Calculated properties

With r²SCAN+rVV10, we obtain for MgSn4Te5 [R-3m] (at 300 K) (remark: These force constants put the top of the spectrum at 202 cm⁻¹, where frozen waves give 222, so the fit is doubtful) a κph ∥ a of 1.0 W/mK, a lattice contribution to the b-axis thermal conductivity of 1.0 W/mK and a κL along c of 0.92 W/mK.
Calculations on Cu(BF4)F [C2/c] with r2SCAN yield a net magnetization of 0.00 μB/atom.
With r²SCAN+rVV10, we obtain for BaZn2Sb2 [Pnma] (temperature: 300 K) a κ-weighted median phonon group velocity for transport along the least conductive direction of 1.2 km s⁻¹ and a median heat-carrier lifetime in the least thermally conductive direction of 11 ps.
Calculations on TiNbO4 [I4_1md] with PBEsol+U yield an elastic constant C11 of 440 GPa, an elastic constant C12 of 31.1 GPa, an elastic constant C13 of 147 GPa, an elastic constant C33 of 337 GPa, an elastic constant C44 of 85.5 GPa and an elastic constant C66 of 37.0 GPa.
With r²SCAN+U, we obtain for Ba2VO(PO4)2 [C2/c] a vib. free energy (50 K) of 82 meV atom⁻¹, a vib. free energy (100 K) of 80 meV atom⁻¹, a vib. free energy (200 K) of 69 meV atom⁻¹, a vib. free energy (298 K) of 51 meV atom⁻¹, a vib. free energy (600 K) of -37 meV atom⁻¹ and a vib. free energy (1000 K) of -205 meV atom⁻¹.
With r2SCAN, we obtain for PdAu2O4 [P4/ncc] (temperature: 300 K) a median mean free path of heat carriers of 58 nm, a median vg (heat carriers) of 2.4 km s⁻¹ and a τ_median of heat-conducting phonons of 24 ps.
Calculations on ZnHfN2 [I4_1/amd] with r2SCAN yield an E_coh (SOC) of 5.38 eV/atom.
With r²SCAN+U and HSE06, we obtain for GdFe3(BO3)4 [R32] a maximum longitudinal piezoelectric modulus e of 0.94 C/m2, a largest longitudinal piezoelectric modulus d of 9.7 pC/N, a largest shear piezoelectric modulus d of 22.9 pC/N, an absolute value of the hydrostatic piezoelectric modulus dh of 0.0 pC/N, a max. longitudinal piezo voltage constant g of 67.4 mV m/N and a square of the maximum thickness-mode electromechanical coupling factor of 2.1 %.
Calculations on BaTi4O9 [Pmmn] with r2SCAN yield a temperature derivative of thermal pressure in the a direction at 300 K of 4.9 MPa/K, a thermal pressure coefficient along the b axis at 300 K of 3.5 MPa/K and a thermal pressure slope ∂Pth/∂T along c at 300 K of 3.1 MPa/K.
With r2SCAN, we obtain for PtGeTe [P213] an elastic constant C11 of 250 GPa, an elastic constant C12 of 57.7 GPa and an elastic constant C44 of 62.3 GPa.
Calculations on Sr6SbP3 [P2_1/m] with r²SCAN with spin–orbit coupling (remark: The undoped crystal's own electrons and holes change the coefficient by 10 μV/K or more up to 10¹⁸ per cm³ at 900 K, and the second set's often at heavier doping and lower temperature too. Those values hang on the gap, and on giving electrons and holes the same relaxation time. r2SCAN usually makes a gap too narrow. HSE06 gives these bands a gap of 1.28 eV) yield a Seebeck coefficient S of the undoped material at 600 K of 346 μV/K and a Seebeck coefficient S of the undoped material at 900 K of 308 μV/K.
Calculations on Ca2YAg3 [P4/mmm] with r2SCAN yield an unscreened plasma energy ħω_pl of 4.9 eV, an RMS Fermi speed of 0.56 ×10⁶ m/s, a Fermi-level density of states g(EF) summed over spin of 0.74 per eV per atom, a λe-ph of 0.36, an electron–phonon transport coupling constant λtr of 0.37 and a phonon energy at which the cumulative transport electron-phonon coupling reaches half its total of 8.4 meV.
With r²SCAN+rVV10, we obtain for ZnS2O6F2 [P-3] a distance to the convex hull of 0.0 meV atom⁻¹, a cohesion energy of 4.12 eV/atom and a density ρ of 3.10 g/cm³.
Calculations on antifluorite Na2S [Fm-3m] with r2SCAN yield a Na RMS displacement per axis at 298 K of 0.130 Å and a S RMS displacement per axis at 298 K of 0.108 Å.
Calculations on AsPO5 [P2_12_12_1] with r2SCAN (remark: signs depend on the cell's orientation) yield an e14 of 0.10 C/m2, an e25 of 0.05 C/m2 and an e36 of 0.05 C/m2.
With r2SCAN, we obtain for Ca2RhSbO6 [P2_1/c] (temperature: 600 K) a median mean free path of heat carriers of 14 nm, a median vg (heat carriers) of 3.6 km s⁻¹ and a τ_median of heat-conducting phonons of 3.5 ps.
Calculations on RbNdS2 [R-3m] (temperature: 300 K) with r²SCAN+rVV10 yield a κph of 3.8 W/mK, a lattice contribution to thermal conductivity in the isotopically pure limit of 3.9 W/mK, a lattice thermal conductivity at a grain size of 100 nm of 2.8 W/mK, a lattice thermal diffusivity of 2.8 mm²/s, a CV of 1.35 MJ/(m³ K) and an anharmonic phonon line width in % of frequency (heat-capacity-weighted average) of 1.8.
Calculations on La2CuSnO6 [P2_1/m] (temperature: 600 K) with r2SCAN yield an a-axis κph within one 100 nm crystallite of 1.7 W/mK, a κL ∥ b (within one 100 nm grain) of 1.9 W/mK and a lattice contribution to the thermal conductivity along c within one grain of size 100 nm of 1.1 W/mK.
Calculations on BaPd(IO3)4 [P1] with r2SCAN (remark: signs depend on the cell's orientation) yield a SHG coefficient d14 of -0.99 pm/V, a SHG coefficient d31 of -0.88 pm/V, a SHG coefficient d22 of -0.73 pm/V and a SHG coefficient d16 of -0.21 pm/V.
With r²SCAN with spin–orbit coupling, we obtain for free holes in ilmenite-type TlSbO3 a peak τ-scaled power factor σS²/τ at 300 K under the constraint abs(S) ≥ 100 μV K⁻¹ of 3.8 ×10¹⁰ W/(m K² s) and a peak τ-scaled power factor σS²/τ at 600 K under the constraint abs(S) ≥ 100 μV K⁻¹ of 19 ×10¹⁰ W/(m K² s).
Calculations on electrons in chalcopyrite AgInSe2 [I-42d] with r²SCAN with spin–orbit coupling (remark: The undoped crystal's own electrons and holes change the coefficient by 10 μV/K or more up to 10¹⁸ per cm³ at 600 K and up to 10¹⁸ at 900 K, and the second set's often at heavier doping and lower temperature too. Those values hang on the gap, and on giving electrons and holes the same relaxation time. r2SCAN usually makes a gap too narrow. HSE06 gives these bands a gap of 0.90 eV) yield a thermoelectric power (TEP) at 900 K with doping of 1e+18 per cubic centimetre of -191 μV/K and a thermoelectric power (TEP) at 900 K with doping of 1e+19 per cubic centimetre of -149 μV/K.
With r²SCAN+U, we obtain for MnInCrO4 [Imma] (temperature: 300 K) an a-axis κph within one 100 nm crystallite of 9.8 W/mK, a κL ∥ b (within one 100 nm grain) of 9.1 W/mK and a lattice contribution to the thermal conductivity along c within one grain of size 100 nm of 7.8 W/mK.
Calculations on n-type carriers in TlSe-type TlInTe2 with r²SCAN with spin–orbit coupling (remark: The undoped crystal's own electrons and holes change the coefficient by 10 μV/K or more up to 10¹⁹ per cm³ at 900 K, and the second set's often at heavier doping and lower temperature too. Those values hang on the gap, and on giving electrons and holes the same relaxation time. r2SCAN usually makes a gap too narrow. HSE06 gives these bands a gap of 0.84 eV) yield a thermoelectric power (TEP) at 300 K with doping of 1e+18 per cubic centimetre of -421 μV/K, a thermoelectric power (TEP) at 300 K with doping of 1e+19 per cubic centimetre of -234 μV/K, a thermoelectric power (TEP) at 300 K with doping of 1e+20 per cubic centimetre of -105 μV/K and a thermoelectric power (TEP) at 300 K with doping of 1e+21 per cubic centimetre of -36 μV/K.
With r2SCAN, we obtain for Ca2NBr [R-3m] (temperature: 600 K) a size of cubic forces relative to harmonic forces in per cent for classical thermal motion of 22, a percentage share of four-phonon interactions in the scattering of heat-conducting phonons of 15 and a percentage of lattice thermal conductivity from wave-like tunnelling of 9.
With r²SCAN+U, we obtain for FeAsO4 [P-1] (remark: without LO-TO splitting) a highest Γ-point phonon frequency of 898 cm-1.
Calculations on ZnNiFe4O8 [R3m] (at 300 K) with r²SCAN+U yield a size of cubic forces relative to harmonic forces in per cent for classical thermal motion of 18, a percentage share of four-phonon interactions in the scattering of heat-conducting phonons of 6 and a percentage of lattice thermal conductivity from wave-like tunnelling of 9.
Calculations on Ti(PO4)F [C2/c] (temperature: 600 K) with r2SCAN yield a median mean free path of heat carriers of 6.8 nm, a median vg (heat carriers) of 3.7 km s⁻¹ and a τ_median of heat-conducting phonons of 1.9 ps.
Calculations on BaCuRuO5 [P-1] with r2SCAN (remark: has imaginary modes) yield a softest phonon mode frequency (negative if unstable) of -40 cm-1.
Calculations on Cs4Cu3F10 [C2] with r²SCAN and HSE06 yield a static dielectric constant ε0 of 7.0.
With r2SCAN, we obtain for KPrPdO3 [C2/m] a Pd–O nearest-neighbor distance of 2.00 Å, a Pr–O nearest-neighbor distance of 2.38 Å and a K–O nearest-neighbor distance of 2.68 Å.
With HSE06, we obtain for NpCl4 [I4_1/amd] a high-frequency dielectric constant ε∞ of 4.12, a refractive index of 2.03, a birefringence Δn of 0.174, a sub-gap reflectivity R of 0.115 and a high-frequency polarizability α∞ of 15.6 Å³ per formula unit.
Calculations on Ho3GaO6 [Cmc21] with r2SCAN yield an elastic constant C11 of 283 GPa, an elastic constant C12 of 86.9 GPa, an elastic constant C13 of 99.0 GPa, an elastic constant C22 of 268 GPa, an elastic constant C23 of 97.0 GPa and an elastic constant C33 of 330 GPa.